Simulation summary

1. copper chromium tin selenide CuCr$_{4}$SnSe$_{8}$ (space group F-43m, #216): r2SCAN meta-GGA Fermi-level DOS including spin-orbit effects 0.28 per eV per atom
2. Al$_{3}$Cu$_{2}$IrZrHf$_{2}$ (space group Amm2, #38): r2SCAN meta-GGA number of electrons in occupied 5d states per Hf atom 3.0, hafnium 5d band centre (filled states only, Fermi level at zero) -2.12 eV, number of electrons in occupied 4d states per Zr atom 3.1, zirconium 4d band centre (filled states only, Fermi level at zero) -1.94 eV, number of electrons in occupied 5d states per Ir atom 8.1, iridium 5d band centre (filled states only, Fermi level at zero) -3.30 eV